DFT results

PBEsol gives Cu_4 cluster on Si(100)-(2×1) with H on both dimer atoms, one apiece (lowest-energy isomer identified, without surface reaction) (remark: the same calculation in r2SCAN+rVV10 missed its lab check; an atom lies within the surface; includes the cost of raising sunken adatoms to the surface; rests on an intact structure that is metastable against reacting with the surface; the flat form isn't level) a binding energy per atom against isolated adatoms (positive if bound) of 0.39 eV and an energy to detach one atom as an isolated adatom of 0.71 eV.